{"formula": "TaMn₂Fe₂Cd", "sg": "C2", "xc": "vdW-DF-cx", "net magnetic moment [μB/atom]": 0.8}
{"formula": "IrNiSi", "sg": "F-43m", "xc": "PET-OMat-S (machine-learned potential)", "formation energy [eV/atom]": -0.5}
{"formula": "HfZrN₂O(100) surface", "sg": "I4mm", "case": "4.0 Å thick film", "xc": "HSE06 hybrid DFT", "ionization energy [eV]": 5.6}
{"formula": "MgZn₃O₄", "case": "(100) film, slab thickness of about 11 Å", "xc": "WC", "electron affinity [eV]": 3.3}
{"formula": "SrBeAsH", "sg": "P4/nmm", "xc": "HSE06 hybrid DFT", "calculated widest gap near the Fermi level [eV]": 1.718, "calculated gap between filled and empty levels [eV]": 1.718}
{"formula": "Na₆OTe₂", "sg": "P-3m1", "case": "neutral Cu interstitial defect, 27-atom supercell", "xc": "r2SCAN+D3(BJ)", "net spin moment of the cell [μB]": 0.926, "largest spin moment on one atom [μB]": 0.023}
{"formula": "WN2", "sg": "Fm-3m", "xc": "HISS", "calculated band gap [eV]": 0.0}
{"formula": "CaMgS2O8", "sg": "P-3m1", "xc": "DFT (PBEsol)", "elastic constant C44 [GPa]": 39.75, "Poisson's ratio (Hill average)": 0.288, "longitudinal speed of sound in a polycrystal [km/s]": 6.773, "transverse speed of sound in a polycrystal [km/s]": 3.694, "elastic Debye temperature [K]": 531.2}
{"formula": "Mg3La4Y", "sg": "P4/mmm", "case": "(110) surface, 13.6 Å film", "xc": "r2SCAN meta-GGA", "surface energy [J/m2]": 0.8}
{"formula": "Rb3TlLa2In2O8", "sg": "C2/m", "xc": "HSE06 hybrid DFT", "remark": "doubtful: the cell and its end members may not have kept one structure", "energy of mixing from Rb2LaInO4 and Tl2LaInO4 in the P2/m structure [meV/atom]": 0.460}
{"formula": "Hf₅S₃Se₅Te₂", "sg": "P3m1", "xc": "r2SCAN+SOC", "density of states within about 0.4 eV of the Fermi level [states/eV per atom]": 0.208}
{"formula": "AgBiSF₂(100) surface", "sg": "Cmcm", "case": "3.8 Å thick film", "xc": "DFT (PBEsol)", "surface energy [J/m2]": 0.2}
{"formula": "Mg₃La₃Au₂In", "sg": "P31m", "xc": "r2SCAN meta-GGA", "lattice constant a [Å]": 7.708, "lattice constant c [Å]": 4.575}
{"formula": "YSI", "sg": "Pmmn", "case": "sheet, 2 layers", "xc": "DFT-LDA", "ionization energy [eV]": 6.7}
{"formula": "Ti₃Ga(100) surface", "sg": "Pmmn", "case": "4.6 Å thick film", "xc": "HISS", "remark": "doubtful: it includes the strain energy of another functional's geometry", "surface energy [J/m2]": 2.3}
{"formula": "SrAuCuSi₂(100) surface", "sg": "I-4m2", "case": "8.5 Å thick film", "xc": "r2SCAN meta-GGA", "density of states within about 0.2 eV of the Fermi level [states/eV per atom]": 0.354}